Simulation summary

interstitial O near the interface of amorphous SiO2 on amorphous InGaZnO4 (model 2) (1.9 Å into the amorphous SiO2 from interface 2, bonded to 1 O at charge +1, bonded to 1 In + 1 Si at charge -2) was studied in TASK (remark: one site in one model; includes a wider rearrangement of the stack; the defect moves or rebonds away from this site; not converged with the cell's size; the same calculation in HSE06 missed its lab check), where its thermodynamic charge-state transition energy (0/-2) measured from the valence band top of amorphous InGaZnO4 equals 0.46 eV.

nitrogen substituting for oxygen near the interface of amorphous Al2O3 on amorphous InGaZnO4 (d = 6.6 Å from interface 2 into a-InGaZnO4, first shell 2 Ga / 1 In / 1 Zn) was studied in TASK (remark: one site in one model; a metastable level in HSE06; the glass itself may hold the carrier; includes a wider rearrangement of the stack; the same calculation in HSE06 missed its lab check), where its thermodynamic charge-state transition energy (0/-1) measured from the valence band top of amorphous InGaZnO4 equals 0.52 eV.

oxygen-vacancy–sulfur complex near the interface of an amorphous HfO2 film on amorphous InGaZnO4 (0.0 Å from interface 1 on the amorphous HfO2 side) was studied in r²SCAN (remark: one site in one model; one charge is only metastable; the glass itself may hold the carrier; includes a wider rearrangement of the stack; the same calculation in HSE06 missed its lab check), where its thermodynamic charge-state transition energy (+4/+3) measured from the valence band top of amorphous InGaZnO4 equals 2.13 eV and its thermodynamic charge-state transition energy (+2/+1) measured from the valence band top of amorphous InGaZnO4 equals 2.14 eV.